First-principles data

Formula	Symmetry	Case	Method	Remark	Result
N_O defect in a-In-Ga-Zn-O with a cation ratio of In:Ga:Zn = 1:4:1	-	host O site (original neighbors: Ga 1.82 Å, Zn 1.96 Å, In 2.08 Å), Fermi level: CBM, references: 1/2 N$_{2}$, 1/2 O$_{2}$	HISS	a learned potential made the glass; not checked against measurements, and a related check on crystals missed; a single hole may be bound too weakly; one site in one model	formation energy (charge 0) 4.55 eV
a regular Zn-O bond near the interface of amorphous HfO2 on amorphous InGaZn4O7	-	0.2 Å into the amorphous HfO2 from interface 1, total charge 0, reaction: among the atoms of Zn-O + H2O, a step that breaks O-Hf and O-H and forms Ga-O, Zn-O, Zn-O, O-Hf and O-H	DFT-HSE06	one path at one site in one model; a more direct path may be much lower; an end point may not be fully relaxed; the products have a lower arrangement; not checked against measurements	reverse barrier 0.27 eV
gaseous VI	-	name: vanadium monoiodide	B2GP-PLYP-D3(BJ)//ωB97X-D3(BJ)	not checked against measurements; a ground state's spin is unsure; probably a little low, as the bonds to iodine come out too short	anion vertical detachment energy 1.28 eV
alpha-quartz SiO2	P3221	Ge on Si's site next to Ge on Si's site, charge -1, spin 1/2, about C1 symmetry, nucleus: Ge with 4 O at 1.79 to 1.92 Å, part of the defect and with the most spin	r2SCAN on HSE06 geometries	this charge is never the stable one; the isotropic part lacks core polarization	isotropic ⁷³Ge hyperfine coupling a -615 MHz; axial ⁷³Ge hyperfine coupling b (A∥ = a + 2b) -11.2 MHz